Crystal, Space group, Theory, Result
monoclinic Cu2P3O10, "P21/m, no. 11", r²SCAN, magnetic moment 0.2 μB/atom
orthorhombic SrCaPtZn, "Amm2, no. 38", r²SCAN, mean Bader basin volume (Sr) 21.5 Å³; mean Bader basin volume (Ca) 16.3 Å³; mean Bader basin volume (Pt) 39.0 Å³; mean Bader basin volume (Zn) 29.1 Å³
trigonal CsFeIrO6, "P312, no. 149", r2SCAN+U, volume 17 Å³/atom
Pt2CuAg, R-3m, r²SCAN, volume 15 Å³/atom